r2SCAN+U run on CoRuO4 (P21/c) finished: bulk modulus B = 214 GPa
r2SCAN run on AgPd6Mn (P4/mmm, no. 123) finished: bulk modulus B = 160 GPa
r2SCAN+rVV10 run on Y4SbAs2P (P2/m) finished: bulk modulus B = 80 GPa
r2SCAN run on Rh6TiSc (P4/mmm, no. 123) finished: bulk modulus B = 224 GPa
r2SCAN run on RhPd2Ga8 (C2/m) finished: bulk modulus B = 101 GPa
r2SCAN run on Zn3Au2NiSc3 (P-62m, no. 189) finished: bulk modulus B = 110 GPa
r2SCAN+U run on FeNiO3 (R3, no. 146) finished: bulk modulus B = 188 GPa
r2SCAN+rVV10 run on Sn6TeSe3S2 (C2/m) finished: bulk modulus B = 40 GPa
r2SCAN run on Ca6GeO8 (Fm-3m, no. 225) finished: bulk modulus B = 116 GPa
r2SCAN run on Sr3Rh4Sb4 (Immm) finished: bulk modulus B = 78 GPa
r2SCAN run on Zn4Hf (Imma, no. 74) finished: bulk modulus B = 107 GPa
r2SCAN run on SnCuLa (P6_3/mmc, no. 194) finished: bulk modulus B = 71 GPa